Computed values

| Crystal | Symmetry | System | Method | Remark | Result | observed |
|---|---|---|---|---|---|---|
| Fr<sub>2</sub>SnI<sub>4</sub>(1 0 0) slab | I4/mmm | 12.3-Å-thick slab | HSE12s | - | computed electronic band gap 1.78 eV | - |
| Y<sub>6</sub>GeTe<sub>3</sub>Se<sub>2</sub>(0 1 0) slab | C2/m | 18.6-Å-thick slab | DFT-r2SCAN | - | surface energy σ 0.82 J m⁻² | - |
| Mg<sub>2</sub>ZnS<sub>2</sub>Se | Cmc2<sub>1</sub> | - | TM | doubtful: it includes the strain energy of another functional's geometry | heat of formation -1.17 eV/atom | - |
| Tl5BiTe4 | C2/m | (100) surface, 9.6 Å film | DFT-HSE06 | - | mean nearest-neighbour distance 3.221 Å; separation of the film's two opposite outermost atomic planes 7.842 Å; shortest nearest-neighbor distance 3.170 Å | - |
| NiAl<sub>2</sub>(1 0 0) slab | C2/m | 6.4-Å-thick slab | DFT-PBEsol | - | work function Φ 4.54 eV | - |
| V3Cr5 | P4/mmm | (110) surface, 10.1 Å film | DFT-PBEsol | - | work function Φ 4.84 eV | - |
| Y<sub>2</sub>Ni<sub>2</sub>Te | P-6m2 | - | DFT-r2SCAN | - | heat of formation -0.87 eV/atom | - |
| Sc<sub>5</sub>ZrAu<sub>4</sub> | P4/mmm | - | DFT-r2SCAN | - | lattice parameter a 3.337 Å; lattice parameter c 18.20 Å; crystal density 9.044 g/cm3; mean nearest-neighbour distance 2.950 Å; shortest nearest-neighbor distance 2.913 Å | - |
| Ag<sub>4</sub>Cu<sub>3</sub>Pd<sub>3</sub> | Cmmm | - | SevenNet-0 (machine-learned potential) | - | heat of formation -0.03 eV/atom | - |
| CdZn4Se4Te | Imm2 | - | HSEsol | doubtful | directional harmonic mean hole mass ⟨1/m<sub>h</sub>*⟩⁻¹ 0.541 m_e | - |
| Fe2PtPdNi2 | P4/mmm | - | r2SCAN+rVV10 | - | average DOS within approximately ±0.2 eV of the Fermi level 0.920 states/eV per atom; spin polarisation near the Fermi level -65.05 %; largest single-site spin moment (m<sub>max</sub>) 3.167 Bohr magnetons | - |
| AgIn<sub>5</sub>Se<sub>8</sub> | P-42m | - | DFT-r2SCAN | - | single-crystal elastic constant C44 17.34 GPa; Poisson's ratio from the Hill-averaged bulk and shear moduli 0.289; longitudinal sound speed in the polycrystalline material 3.025 km/s; v<sub>t</sub> (polycrystal) 1.648 km/s; Debye temperature from elastic constants 177.9 K | - |
| Sr-åkermanite (Sr2MgSi2O7) | P-421m | - | SevenNet-0 (machine-learned potential) | - | heat of formation -3.03 eV/atom | formation enthalpy = -921.74 kcal/mol (298 K) |
| MgCdHf2Pt3 | Pm | - | AM05 | doubtful: it includes the strain energy of another functional's geometry | heat of formation -0.75 eV/atom | - |
| Ir<sub>3</sub>Ni | P-6m2 | neutral Ni-on-Ir antisite (next to 9 Ir and 3 Ni), 36-atom host supercell, Ir-rich regime | r2SCAN+SOC | doubtful: it includes the strain energy of another functional's geometry | formation energy -0.26 eV | - |
| Pd<sub>5</sub>ZnBi | P4/mmm | P replacing Bi, on 1 of 4 sublattice sites | DFT-r2SCAN | - | lattice parameter a 4.007 Å; lattice parameter c 7.222 Å; average nearest-neighbor distance at the 8-coordinate dopant site 2.515 Å; change in average atomic volume -2.854 % | - |